Calculated properties

isolated slab with 6 metal-atom layers built from bulk ferroelectric Pca21 Hf₀.₅Zr₀.₅O₂ in the (001) orientation, c is the polar axis, cation planes alternate between Hf and Zr, top and bottom surfaces each gain 2 H₂O per cell (26 Å²), face names follow the as-cut polarization by LDA on r2SCAN+rVV10 geometries (remark: not checked against measurements; the film left that phase as it relaxed, and what it became depends on the search) -> excess energy per surface area (mean of both faces, relative to the crystal and free H2O at 0 K) -0.598 J/m², energy relative to the bulk monoclinic (P21/c) phase and free H2O at 0 K -120.7 meV per cation
a free-standing (001) film of 6 cation layers cut from tetragonal (P42/nmc) ZrO2, indexed on a 3.6 × 3.6 × 5.2 Å cell, in-plane lattice relaxed, with areas as cut, bare by r2SCAN on r2SCAN+rVV10 geometries (remark: not checked against measurements; the film left that phase as it relaxed, and what it became depends on the search) -> excess energy per surface area (mean of both faces, relative to the crystal) 0.862 J/m², energy relative to the bulk monoclinic (P21/c) phase 311.5 meV per cation